Computed values

Q: What does optB88-vdW give for nitrogen-site carbon (CN) (next to 1 Hf, 4 Ti and 1 Zr) in HfZrTi3N5 [#107] (doped with 20% carbon)?
A: The average DOS within approximately ±0.4 eV of the Fermi level is 0.383 states/eV per atom.

Task: estimate the BEEF-vdW result for V2GaC MAX phase.
Answer: average DOS within approximately ±0.4 eV of the Fermi level 0.613 states/eV per atom

Q: What does hybrid DFT (HSE06) give for Ti substituting for Ta in TaPt2Ni [Pmmn] (1 in 8)?
A: The average DOS within approximately ±0.4 eV of the Fermi level is 0.372 states/eV per atom.

Task: estimate the DFT (PBEsol) result for neutral magnesium on the titanium site (MgTi) in MgTi4O8 [#119] (supercell of 26 atoms).
Answer: average DOS within approximately ±0.4 eV of the Fermi level 0.279 states/eV per atom

Q: What does DFT (r2SCAN) give for CeFe2P2 [I4/mmm]?
A: The average DOS within approximately ±0.4 eV of the Fermi level is 1.020 states/eV per atom.

Q: What does DFT (PBEsol) give for Y4O [#221]?
A: The average DOS within approximately ±0.4 eV of the Fermi level is 1.095 states/eV per atom.

Q: What does hybrid DFT (HSE06) give for neutral gallium on the platinum site (GaPt) (site 1 of 4) in Ca2Pt7GaP3 [#119] (supercell of 26 atoms)?
A: The average DOS within approximately ±0.4 eV of the Fermi level is 0.282 states/eV per atom.

Q: What does HSEsol give for neutral gold on the rhodium site (AuRh) in RhAu2Bi4 [#12] (supercell of 28 atoms)?
A: The average DOS within approximately ±0.4 eV of the Fermi level is 0.396 states/eV per atom.

Task: estimate the DFT (r2SCAN) result for Bi2O2Te [#139].
Answer: average DOS within approximately ±0.4 eV of the Fermi level 0.045 states/eV per atom

Q: What does hybrid DFT (HSE06) give for a neutral Au-on-Sc antisite (14-fold site) in Sc4AuAg2In [R-3m] (32-atom cell)?
A: The average DOS within approximately ±0.4 eV of the Fermi level is 0.480 states/eV per atom.

Task: estimate the SCAN result for neutral silicon on the nickel site (SiNi) in Sr2NiSi3 [#25] (supercell of 24 atoms).
Answer: average DOS within approximately ±0.4 eV of the Fermi level 0.398 states/eV per atom

Q: What does DFT (PBEsol) give for a neutral vacant cobalt site (VCo) (site 1 of 3) in Co6NiSi7 [#12] (supercell of 28 atoms)?
A: The average DOS within approximately ±0.4 eV of the Fermi level is 0.628 states/eV per atom, the DOS spin polarization near EF is -16.93 %, the net spin magnetic moment per cell is 3.045 μ_B and the highest spin magnetic moment among all atomic sites is 0.524 μ_B.

Task: estimate the DFT (PBEsol) result for MgCd3Hf4Pt6 [#6] (remark: doubtful: it relaxed to a cell whose proportions differ from the given one's by over 8%).
Answer: average DOS within approximately ±0.4 eV of the Fermi level 0.461 states/eV per atom and ΔH_mix relative to Mg2Hf2Pt3 (R3m) and Cd2Hf2Pt3 (R3m) 6.863 meV atom⁻¹

Task: estimate the hybrid DFT (HSE06) result for arsenic-site phosphorus (PAs) in Cu3AsS4 [#215] (1/4 substitution).
Answer: average DOS within approximately ±0.4 eV of the Fermi level 0.137 states/eV per atom

Q: What does SG4 give for niobium-site hafnium (HfNb) in NbS [#164] (1/18 substitution)?
A: The average DOS within approximately ±0.4 eV of the Fermi level is 0.592 states/eV per atom.

Q: What does DFT (r2SCAN) give for titanium-site platinum (PtTi) in TiRh3 [#221] (1/8 substitution)?
A: The average DOS within approximately ±0.4 eV of the Fermi level is 0.838 states/eV per atom.

Q: What does hybrid DFT (HSE06) give for a neutral strontium interstitial (Sr_i) in Sr2PtAl [#160] (supercell of 28 atoms)?
A: The average DOS within approximately ±0.4 eV of the Fermi level is 0.674 states/eV per atom.

Task: estimate the DFT (r2SCAN) result for tellurium-site phosphorus (PTe) in PtTe [#166] (1/26 substitution).
Answer: average DOS within approximately ±0.4 eV of the Fermi level 0.418 states/eV per atom

Task: estimate the DFT (PBEsol) result for aluminum-site cadmium (CdAl) in BaAgAlH6 [#216] (1/4 substitution).
Answer: average DOS within approximately ±0.4 eV of the Fermi level 0.088 states/eV per atom

Q: What does DFT (PBEsol) give for a neutral Pt-on-Ga antisite in VPtGa [Cmcm] (24-atom cell) (remark: doubtful)?
A: The average DOS within approximately ±0.4 eV of the Fermi level is 0.795 states/eV per atom, the net spin magnetic moment per cell is 0.000 μ_B and the highest spin magnetic moment among all atomic sites is 1.300 μ_B.

Task: estimate the BEEF-vdW result for CdGeAsP [#1].
Answer: average DOS within approximately ±0.4 eV of the Fermi level 0.272 states/eV per atom

Task: estimate the rVV10 result for Hf substituting for Ti (7-fold site) in Ti5Te4 [I4/m] (1 in 15).
Answer: average DOS within approximately ±0.4 eV of the Fermi level 0.901 states/eV per atom

Task: estimate the OFR2 result for ZrMo2N3 [#193].
Answer: average DOS within approximately ±0.4 eV of the Fermi level 0.473 states/eV per atom

Task: estimate the hybrid DFT (HSE06) result for silver-site gold (AuAg) (site 1 of 2) in TiAg3Zn12 [#123] (1/6 substitution).
Answer: average DOS within approximately ±0.4 eV of the Fermi level 0.245 states/eV per atom